Computed values

1. rhombohedral AgAu2PdBa6 in R3, #146: r²SCAN unit-cell parameter a 8.134 Å, cell parameter along the c axis 22.92 Å
2. monoclinic Al8Fe4Zr in C2/m, #12, neutral point defect Zr_Al (14-fold site), supercell size: 26 atoms: HSE mean density of states in a window of roughly ±0.4 eV centred on E_F 0.315 states/eV per atom, spin polarization near the Fermi level -18.74 %, net magnetic moment of the simulation cell (spin only) 16.34 Bohr magnetons, maximum local spin moment 2.573 Bohr magnetons